DFT results

* oxygen vacancy (V_O) close to the interface between amorphous SiO2 and amorphous InGaZnO4, 6.4 Å deep in the a-InGaZnO4 layer measured from interface 1, bonded to 1 Ga, 1 In and 1 Zn: TASK (remark: one site in one model; shallow levels aren't counted; a nearby site is lower; a lower state of another sort isn't counted; a lower structure may be missing) equilibrium trap charge state with EF at Ev of a-InGaZnO4 2 e, stable defect charge for the Fermi level at the bottom of the conduction band of amorphous InGaZnO4 0.00 e